Q: What does r2SCAN+U, with Dy³⁺ and U = 5 eV give for tetragonal CaDy$_3$Ni$_6$P$_6$O$_2$ (space group P4mm, #99) (U: 5, valence: 3)?
A: The position of the highest filled 4f level by r2SCAN+U is -4.1 eV and the position of the lowest empty 4f level by r2SCAN+U is 1.6 eV.

Q: What does r2SCAN+U, with Tm³⁺ and U = 5 eV give for cubic TmHO (space group F$\bar{4}$3m, #216) (U: 5, valence: 3)?
A: The position of the highest filled 4f level by r2SCAN+U is -2.7 eV and the position of the lowest empty 4f level by r2SCAN+U is 3.5 eV.